Within r²SCAN+U+rVV10, monoclinic K₂LiVBr₆ [C2/m] is found to have a mean net atomic charge of K from Bader analysis of 0.87 e, a mean net atomic charge of Li from Bader analysis of 0.90 e, a mean net atomic charge of V from Bader analysis of 1.63 e and a mean net atomic charge of Br from Bader analysis of -0.71 e.